Calculated properties

## a-InGaZnO4 (cooling rate 3 K/ps), In atom (bonded to 6 O; 3.90 Å from the defect) (the higher in coupling of 2 such) at an O vacancy holding one H (charge -1; as H on metal; the missing O was bonded to 1 In, 1 Ga and 1 Zn; nearest metals In at 1.7 Å, Ga at 1.8 Å, Zn at 2.1 Å, Zn at 2.8 Å and Ga at 3.1 Å)
LAK on r²SCAN geometries results
remark: such values missed their lab check, which had only other elements; a learned potential made the glass; metals trap two of the electrons, and in HSE06 such forms are almost never as stable as charge +1
QCC C_Q for In-115: 220 MHz